Calculated properties

Crystal & Case & Theory & Si-Si distance (bond to the leaving group) [Å] & Si-F distance (new bond) [Å] & Angle between the new bond and the bond to the leaving group [degrees] \\
\hline
second intermediate in the aqueous cleavage of the Si-Si bond of Si(OH)3-SiH2PH2 (a cluster model of phosphorus-doped silicon) by HF & 3 further explicit waters, etchant at 1 mol/L, associative path; at this point: with the bond broken and a new group on the center & B3LYP-D4/C-PCM & 4.116 & 1.609 & 152 \\